First-principles data

At the r2SCAN+SOC level, neutral antisite tungsten on the bromine sublattice (site 1 of 2) in Cs2WClBr5 (#107) (36-atom simulation cell, with respect to the elemental phases) (remark: doubtful: it includes the strain energy of another functional's geometry) shows a formation enthalpy of 6.81 eV.
According to PET-OMAD-S+D3(BJ) (machine-learned potential), neutral antisite Te on the Se sublattice (TeSe) (site 2 of 3) in In₈Te₄Se₃S (#156) (48-atom supercell, referenced to the pure elements) has a formation enthalpy of 0.40 eV.